Crystal & Symmetry & Case & Method & Remark & Work function Φ [eV] \\
\hline
NiCu3 & P-6m2 & (11-20) surface, 3.7 Å film & GGA-PBEsol & - & 4.64 \\
Mg$_2$Rh & - & (110) thin film, film thickness ~11 Å & GGA-PBEsol & - & 4.09 \\
ScCuIn & P-62m & (10-10) surface, 12.7 Å film & GGA-PBEsol & - & 3.81 \\
Sc$_3$RhCu$_2$ & - & (10-10) thin film, ~8 Å thick ({211} of the parent cubic lattice), outermost Cu replaced by Au & HSE06 & - & 3.55 \\
BaMg$_2$Au & - & (001) thin film, slab thickness of about 13 Å, indexed in the ordered cell, Mg atoms nearest the surface replaced with Cd & r²SCAN & - & 3.41 \\
RuCo6 & R-3 & (10-11) surface, 4.1 Å film & GAM & - & 4.11 \\
Fe$_5$Si(010) surface & No. 65 & 11.8 Å thick & r²SCAN & doubtful & 4.93 \\
tetragonal antiperovskite Li$_2$HOCl & - & free-standing 2D crystal, N = 5 layers & rVV10 & doubtful & 8.55 \\
HfZrS$_2$Te$_2$ & - & Bi dopant on a Te site (Bi$_{\mathrm{Te}}$) (next to 2 Hf and 1 Zr) in a sheet, dopant: Bi, 8.33% & r²SCAN & - & 5.15 \\
TaNi$_4$Al$_5$(110) surface & No. 123 & 4.0 Å thick & GGA-PBEsol & - & 4.61 \\
TiNbAlN(11-20) surface & No. 187 & 6.0 Å thick & GAM & - & 3.46 \\
Zr$_6$PdSe$_2$(10-10) surface & No. 189 & 19.3 Å thick & r²SCAN+SOC & - & 3.62 \\
FeCo6Ni2 & Immm & (010) surface, 11.0 Å film & r²SCAN & - & 4.48 \\
CaY2Te3 & P-3m1 & (11-20) surface, 6.5 Å film & r²SCAN & - & 2.80 \\
CaMgYZn(110) surface & No. 99 & 10.1 Å thick & LDA & - & 3.30 \\
IrCo$_2$Al$_4$(0001) surface & No. 166 & 19.4 Å thick & HSE12s & - & 4.54 \\
TiNbVIr(110) surface & No. 216 & 8.7 Å thick & LDA & - & 4.17 \\
LaPtGa$_2$ & - & (001) thin film, slab thickness of about 9 Å, indexed in the ordered cell, Ga atoms nearest the surface replaced with Sn & optB88-vdW & - & 4.32 \\
TiNbNi$_2$Zn$_2$(10-10) surface & No. 164 & 14.7 Å thick & r²SCAN+rVV10 & - & 4.91 \\
Sr$_2$Ni$_3$ & - & (110) thin film, ~9 Å thick, outermost Sr replaced by La & HSE06 & - & 2.93 \\
Ca2PdAl3 & P63/mmc & (10-10) surface, 4.8 Å film & r²SCAN+SOC & - & 3.14 \\
NbFeGe(010) surface & No. 62 & 5.7 Å thick & r²SCAN+rVV10 & doubtful: the cells may be in different spin or electronic states, so their differences needn't come from the stated change & 4.42 \\
PtSn2 & P21/c & (010) surface, 13.1 Å film & r²SCAN & - & 4.23 \\
MnPdTe4 & C2/m & (010) surface, 4.0 Å film & GGA-PBEsol & - & 4.45 \\